Calculated properties

SiH3 adsorbed on Si-terminated IrSi(011) (b < a < c) precovered with 5.1 F nm⁻², surface cell area 1.57 nm² by optB88-vdW//rev-vdW-DF2 (remark: the same calculation in rev-vdW-DF2 missed its lab check on clean surfaces) → formation energy with SiH4(g) and H2(g) as reference states -1.48 eV
Al(CH3CH(CH2)CH3)(acac) adsorbed on Al/Cu-terminated θ-CuAl2(101), acac: acetylacetonate by optB88-vdW//rev-vdW-DF2 (remark: the same calculation in rev-vdW-DF2 missed its lab check) → formation energy ΔE_f with respect to solid aluminum and gaseous CH4, H2O and H2 4.06 eV
RhO(hfac)/Rh(100), hfac: hexafluoroacetylacetonate by optB88-vdW//rev-vdW-DF2 (remark: the same calculation in rev-vdW-DF2 missed its lab check) → E_f [Rh(s)/H2O(g)/CH4(g)/HF(g)/H2(g) references] 8.42 eV
CH2CH2I adsorbed on Ru(0001) precovered with 9.8 CO per nm², 1.02 nm² cell by r2SCAN+rVV10//rev-vdW-DF2 (remark: the same calculation in rev-vdW-DF2 missed its lab check on clean surfaces; an adsorbed state may be short-lived) → formation energy taking CH4(g), HI(g) and H2(g) as reference states 1.06 eV
S vacancy in the near-interface region of amorphous Al2O3 on a single MoS2 layer, 1.5 Å into the monolayer MoS2 from interface 1, at a site bonded to 3 Mo, Fermi level at the VBM of monolayer MoS2, against orthorhombic S8 by r2SCAN+rVV10 (remark: one site in one model; a broken-symmetry spin state; not checked against measurements) → defect formation energy E_f for q = -1 4.32 eV
CH3O(ad) on a Mo(110) slab preloaded with 2.3 C5H4Et groups per nm², surface cell area 1.75 nm² by RPBE//rev-vdW-DF2 (remark: the same calculation in rev-vdW-DF2 missed its lab check on clean surfaces) → formation energy taking CH4(g), H2O(g) and H2(g) as reference states 1.09 eV
intact O2 molecule in the interstitial space of amorphous In–Ga–Zn oxide (In/Ga/Zn = 1/1/2), average over void-adjacent sites, E_F = E_C, referenced to gas-phase O2 by DFT (r2SCAN) (remark: a learned potential made the glass; not checked against measurements, and a related check on crystals missed; without dispersion) → E^f (q = -1) 0.14 eV, E^f (q = -2) -0.22 eV
interstitial O near the interface of SiO2 on the polar faces of GaN, 0.1 Å into the GaN from interface 1, the Ga face, (0001), of GaN against SiO2, bonded to 2 Si at charge 0, bonded to 2 Ga at charge -2, Fermi level at the VBM of GaN, against O2 molecules by DFT (r2SCAN) (remark: one site in one model; the defect moves or rebonds away from this site; not checked against measurements) → defect formation energy E_f for q = 0 0.05 eV
V_Si near the interface in SiO2/4H-SiC model 3, with SiO2 on both polar faces, 0.6 Å into the 4H-SiC from interface 1, the Si face, (0001), of 4H-SiC against SiO2, at a site bonded to 3 C + 1 O, Fermi level at the VBM of 4H-SiC, against Si by hybrid DFT (HSE06) (remark: one site in one model; the defect moves or rebonds away from this site; includes a wider rearrangement of the stack; its rebonding leaves an atom further out short of a bond; a broken-symmetry spin state; not checked against measurements) → defect formation energy E_f for q = +1 5.30 eV
CH2OH adsorbed on Ir(211) with a precoverage of 9.1 CO nm⁻², surface cell area 1.09 nm² by r2SCAN+rVV10//rev-vdW-DF2 (remark: the same calculation in rev-vdW-DF2 missed its lab check on clean surfaces; the layer rearranges into a higher form than its reference, and a lower one may exist) → formation energy taking CH4(g), H2O(g) and H2(g) as reference states 1.19 eV
CH3NC(CH3)N adsorbed on Al-terminated NiAl(100) by optB88-vdW//rev-vdW-DF2 (remark: the same calculation in rev-vdW-DF2 missed its lab check) → formation energy taking CH4(g), NH3(g) and H2(g) as reference states 0.70 eV
oxygen interstitial close to the amorphous Al2O3/amorphous InGa3Zn2O8 interface, d = 6.9 Å from interface 2 into a-InGa3Zn2O8, bonding: 2 O (q = +2), 1 Ga + 2 In (q = -2), E_F = VBM of a-InGa3Zn2O8, reference: molecular O2 by hybrid DFT (HSE06) (remark: one site in one model; includes a wider rearrangement of the stack; the defect moves or rebonds away from this site; its depth differs with its charge; not checked against measurements) → defect formation energy E_f for q = -2 4.56 eV
atomic H adsorbed on Ru/Si-terminated CsCl-type RuSi(110) precovered with 10.3 Si per nm², surface cell area 0.97 nm² by optB88-vdW//rev-vdW-DF2 (remark: the same calculation in rev-vdW-DF2 missed its lab check on clean surfaces) → formation energy w.r.t. H2 gas -0.32 eV, ΔE_ads relative to the clean surface (positive = weaker adsorption) -0.13 eV
SiH2I adsorbed on Si-terminated NiSi2(111) precovered with 7.8 Cl per nm², 1.15 nm² cell by optB88-vdW//rev-vdW-DF2 (remark: the same calculation in rev-vdW-DF2 missed its lab check on clean surfaces; the surface itself rearranges) → formation energy taking SiH4(g), HI(g) and H2(g) as reference states -0.02 eV, ΔE_ads relative to the clean surface (positive = weaker adsorption) 1.60 eV
Ru(OH) adsorbed on Al/Ru-terminated RuAl(110) by RPBE//rev-vdW-DF2 (remark: the same calculation in rev-vdW-DF2 missed its lab check) → formation energy, ΔE_form, using solid Ru, H2O gas and H2 gas as references 0.78 eV
Hf on Ga's site near the interface of amorphous HfO2 on amorphous InGaZnO4, 2.9 Å into the amorphous InGaZnO4 from interface 1, at a site bonded to 4 O, Fermi level at the VBM of amorphous InGaZnO4, against hcp Hf and α-Ga by DFT (r2SCAN) (remark: one site in one model; not checked against measurements) → defect formation energy E_f for q = +1 -6.47 eV
interstitial H in amorphous In-Sb oxide (In:Sb = 5:1), mean over sites, Fermi level at the conduction band minimum, against ½H2 by DFT (r2SCAN) (remark: a learned potential made the glass; not checked against measurements) → E^f (q = +1) -1.37 eV, defect formation energy ΔE_f(q = -1) with q = -1 limited to hydride geometries 1.77 eV
interstitial O near the interfaces of HfO2 over SiO2 on Si(001), 1.6 Å into the amorphous HfO2 from interface 2, the first interface of SiO2 with HfO2, bonded to 4 Hf at charge -2, Fermi level at the VBM of Si, against O2 molecules by HISS (remark: one site in one model; not checked against measurements) → defect formation energy E_f for q = -2 -2.14 eV
SiH2Cl(ads) on (Ni,Si)-terminated NiSi(111) with Cl preadsorbed at 6.9 nm⁻², surface cell area 1.16 nm² by rev-vdW-DF2 (remark: this method missed its lab check on clean surfaces) → formation energy taking SiH4(g), HCl(g) and H2(g) as reference states -1.16 eV, ΔE_ads relative to the clean surface (positive = weaker adsorption) 0.61 eV
AlH(CH3) adsorbed on Al/Sc-terminated Al3Sc(111) precovered with 2.5 (MeCp) per nm², surface cell area 2.03 nm² by r2SCAN+rVV10//rev-vdW-DF2 (remark: the same calculation in rev-vdW-DF2 missed its lab check on clean surfaces; the surface itself rearranges; may include a further rebuilding of the surface) → formation energy with respect to solid Al and gas-phase CH4 -0.09 eV
SiFN(CH3)2 adsorbed on the Co/Si-terminated CoSi2(110) surface by r2SCAN+rVV10//rev-vdW-DF2 (remark: the same calculation in rev-vdW-DF2 missed its lab check; the surface itself rearranges) → E_f vs. CH4(g), NH3(g), SiH4(g), HF(g) and H2(g) -0.68 eV
cyclo[CCCHCHCH] adsorbed on Al-terminated Ni2Al3(10-11) by RPBE//rev-vdW-DF2 (remark: the same calculation in rev-vdW-DF2 missed its lab check) → formation energy with CH4(g) and H2(g) as reference states 6.18 eV
Ga vacancy near the SiO2/Al0.25Ga0.75N interface, polar faces, 1.2 Å into the Al0.25Ga0.75N from interface 2, the N face, (000-1), of Al0.25Ga0.75N against SiO2, at a site bonded to 4 N, Fermi level at the VBM of Al0.25Ga0.75N, against α-Ga by hybrid DFT (HSE06) (remark: one site in one model; the defect moves or rebonds away from this site; includes a wider rearrangement of the stack; not converged with the cell's size; a hybrid's energy for a metal is a doubtful reference; not checked against measurements) → defect formation energy E_f for q = +4 0.83 eV, defect formation energy E_f for q = +3 1.07 eV
PCH3 on Al/Cu-terminated η2-CuAl(001) (axis setting b < c < a) by optB88-vdW//rev-vdW-DF2 (remark: the same calculation in rev-vdW-DF2 missed its lab check) → formation energy taking CH4(g), PH3(g) and H2(g) as reference states -0.75 eV